rev-vdW-DF2//r2SCAN+rVV10 predicts that the reaction [C2H5O]* + Hf(MeCp)2Me(OMe) → Me* + [C2H5O]Hf(MeCp)2(OMe) (Hf(MeCp)2Me(OMe) = methoxo(methyl)bis(methylcyclopentadienyl)hafnium) at a full inhibitor layer of ethanol (bound by EtOH + OH* → C2H5O* + H2O; 5.9 per nm²) on a-HfO2 (6.7 OH/nm²) (cell footprint 1.19 nm²) (remark: not checked against measurements; one patch of a glass that a learned potential made) has an E(adsorbed products) − E(separated reactants) of 0.08 eV and a reaction energy from the separated reactants to the separated products of 0.63 eV. r2SCAN+rVV10 predicts that the reaction C4H4N* + H2 → pyrrole + H* at a full inhibitor layer of pyrrole (bound by pyrrole → C4H4N* + ½ H2; 4.7 per nm²) on bare W(110) surface (cell footprint 1.48 nm²) (remark: this method missed its lab check on layers' densities and losses) has an E(adsorbed products) − E(separated reactants) of -1.40 eV, a reaction energy from the separated reactants to the separated products of 0.14 eV and a by-product desorption energy of 1.54 eV. r2SCAN+rVV10 gives (1,3-cyclohexadiene)(methylcyclopentadienyl)iridium adsorbed on bare Cu(111) surface (cell footprint 0.88 nm²) a nearest-neighbour distance from the molecule's C to surface Cu of 2.74 Å and a Bader net charge of the adsorbate of 0.03 e. r2SCAN+rVV10 predicts that tetrakis(dimethylamido)hafnium adsorbed on a full inhibitor layer of butanethiol (bound by BuSH + NH2* → C4H9S* + NH3; 3.4 per nm²), less one molecule per cell, on NH2/H-terminated Si(100)-(2×1) (one of each per dimer, all NH2 on the same side of the dimer row) (cell footprint 1.18 nm²) (remark: not checked against measurements) has an energy change on adsorption of the intact molecule (negative if bound) of -0.85 eV.